Calculations on ordered Mg0.5Zn0.5Te in P-4m2 (+2.4% uniaxial deformation along [001], cell otherwise fixed) with DFT-HSE06 yield a calculated band gap E_g of 2.4 eV.